{"compound": "Sn3Pb3S2Se4", "space_group": "P-3m1, #164", "method": "PET-OMAD-S (machine-learned potential)", "elastic tensor component C44 [GPa]": 43.54, "Poisson's ratio ν_H in the Hill approximation": 0.307, "speed of sound (longitudinal, polycrystalline) [km/s]": 3.426, "shear sound speed (polycrystalline) [km/s]": 1.808, "Debye temperature from elastic wave velocities [K]": 202.0}
{"compound": "AlRbCs2F6", "space_group": "Fm-3m, #225", "method": "PBEsol", "ρ_calc [g/cm³]": 4.485, "mean distance to the closest neighbouring atom [angstrom]": 2.189, "a-axis length [angstrom]": 9.000, "⟨d_NN⟩ (Al site, 6-fold coordination) [angstrom]": 1.829}
{"compound": "WMg2CaO6", "space_group": "R3, #146", "method": "PET-OMAD-S (machine-learned potential)", "B_0 [GPa]": 128}
{"compound": "GaZr3N", "space_group": "Cmcm, #63", "method": "PET-OMat-S (machine-learned potential)", "volume [A^3/atom]": 17.3}
{"compound": "LiNaGeF6", "space_group": "P312, #149", "method": "PET-MAD-S 1.6 (machine-learned potential)", "volume [A^3/atom]": 11.8}
{"compound": "ordered Cd0.5Zn0.5Ga2O4", "space_group": "R3m, #160", "method": "PBEsol", "calculated E_g [eV]": 0.85}
{"compound": "InRuSr2O6", "space_group": "Fm-3m, #225", "system": "on the lattice of Sr2RuAlO6", "method": "HSE12s", "net magnetization [μB/atom]": 0.30}
{"compound": "Mg2SnSiAs4", "space_group": "I-4", "method": "PET-OMAD-S (machine-learned potential)", "Voigt–Reuss–Hill shear modulus [GPa]": 22.38, "Young's modulus (Voigt–Reuss–Hill average) [GPa]": 59.04, "elastic tensor component C11 [GPa]": 76.33, "elastic tensor component C12 [GPa]": 44.22, "elastic tensor component C13 [GPa]": 45.05, "elastic tensor component C33 [GPa]": 68.80}
{"compound": "LuGeS", "space_group": "P4/nmm, #129", "method": "r2SCAN+SOC", "electronic density of states near the Fermi level (within about 0.4 eV) [states/eV per atom]": 0.267}
{"compound": "MgRbP", "space_group": "P4/nmm, #129", "system": "on the lattice of KMgP", "method": "HSE06", "calculated lowest direct bandgap [eV]": 2.507}
{"compound": "AlCuZr2", "space_group": "Pmmm, #47", "method": "LDA", "heat of formation [eV/atom]": -0.28}
{"compound": "AlTiMg2", "space_group": "F222, #22", "method": "r2SCAN", "ρ_calc [g/cm³]": 2.673, "mean distance to the closest neighbouring atom [angstrom]": 2.980, "mean nearest-neighbour (NN) distance of titanium for a coordination number of 12 [angstrom]": 3.005, "mean nearest-neighbour (NN) distance of magnesium for a coordination number of 12 [angstrom]": 3.005}
{"compound": "ordered GaTe0.5S0.5", "space_group": "P63mc, #186", "system": "at 1 GPa", "method": "LDA", "lowest q = 0 optical phonon frequency ν_opt (minus sign if imaginary) [cm⁻¹]": 22.74}
{"compound": "SiH3I", "space_group": "Pmn21, #31", "system": "at 4.5 GPa", "method": "LDA", "lowest q = 0 optical phonon frequency ν_opt (minus sign if imaginary) [cm⁻¹]": 69.28}
{"compound": "Cd3Sn3BiAs2Sb3", "space_group": "Cm", "method": "PBEsol", "speed of sound (longitudinal, polycrystalline) [km/s]": 3.186, "shear sound speed (polycrystalline) [km/s]": 1.535, "Debye temperature from elastic wave velocities [K]": 161.2}
{"compound": "PdRbO6Br", "space_group": "P312, #149", "method": "LDA", "remark": "without LO-TO splitting", "highest optical phonon frequency at Γ [cm⁻¹]": 670}
{"compound": "AuTa", "space_group": "Cmme, #67", "method": "HSE06", "electronic density of states near the Fermi level (within about 0.2 eV) [states/eV per atom]": 0.562, "mean carrier speed at the Fermi energy [10⁵ m/s]": 6.084}
{"compound": "GaHg2Ca3", "space_group": "P4/mmm, #123", "system": "on the lattice of Ca3Ag2Ga", "method": "PBEsol", "remark": "without LO-TO splitting", "highest optical phonon frequency at Γ [cm⁻¹]": 184}
{"compound": "NiNb", "space_group": "P4/nmm, #129", "method": "r2SCAN+rVV10", "volume [A^3/atom]": 14.3}
{"compound": "TiZr2Te6", "space_group": "R-3, #148", "method": "BEEF-vdW", "electronic density of states near the Fermi level (within about 0.4 eV) [states/eV per atom]": 0.473}
{"compound": "TlIrNbLi", "space_group": "F-43m, #216", "method": "PET-OMat-S (machine-learned potential)", "heat of formation [eV/atom]": -0.17}
{"compound": "CuLuO2", "space_group": "P63/mmc, #194", "method": "PET-OMat-S+D3(BJ) (machine-learned potential)", "volume [A^3/atom]": 14.2}
{"compound": "Hf2TiSe3Te3", "space_group": "P3m1", "system": "at 2 GPa", "method": "rVV10", "volume [A^3/atom]": 26.0}
{"compound": "YNiAg", "space_group": "Cmcm", "system": "on the lattice of YPtAg", "method": "PBEsol", "ρ(300 K) [μΩ cm]": 22.3}
{"compound": "BiInO4", "space_group": "P2/c, #13", "system": "+1.5% biaxial strain in the (001) plane", "method": "PBEsol", "lowest q = 0 optical phonon frequency ν_opt (minus sign if imaginary) [cm⁻¹]": 99.39}
{"compound": "3C-SiC", "space_group": "F-43m", "system": "+4.5% biaxial strain in the (111) plane", "method": "WC", "elastic strain energy [meV/atom]": 69.03, "average in-plane normal stress (+ tensile, − compressive) [GPa]": 21.74}
{"compound": "LiBSnO4", "space_group": "I-4", "method": "HSE06", "calculated E_g [eV]": 4.75}
{"compound": "CoRuCaSi2", "space_group": "I-4m2, #119", "method": "MACE-MPA-0 (machine-learned potential)", "elastic tensor component C44 [GPa]": 59.99, "Poisson's ratio ν_H in the Hill approximation": 0.259, "speed of sound (longitudinal, polycrystalline) [km/s]": 5.965, "shear sound speed (polycrystalline) [km/s]": 3.403, "Debye temperature from elastic wave velocities [K]": 445.1}
{"compound": "AlCuIrTi", "space_group": "F-43m, #216", "method": "MACE-MPA-0 (machine-learned potential)", "B_0 [GPa]": 192}
{"compound": "HfSSe", "space_group": "P3m1, #156", "system": "-1% biaxial strain in the (0001) plane", "method": "HSE06+D3(BJ)", "calculated E_g [eV]": 0.68}
{"compound": "HfRuCuSi2", "space_group": "I-4m2", "system": "+0.75% biaxial strain in the (001) plane", "method": "MACE-MPA-0 (machine-learned potential)", "lowest q = 0 optical phonon frequency ν_opt (minus sign if imaginary) [cm⁻¹]": 86.24}
{"compound": "Au2GeSTe2", "space_group": "P3m1", "system": "on the lattice of In2GeSTe2", "method": "HSE06", "calculated E_g [eV]": 0.00}